r2SCAN+D4 run on As4 Ge1 Te7 (P-3m1, #164), neutral Te vacancy, tellurium-rich environment finished: formation energy = 0.89 eV
r²SCAN run on Sb1 Ta24 W7 (Fmmm, #69) finished: G-modulus = 68 GPa, Young's modulus of elasticity = 184 GPa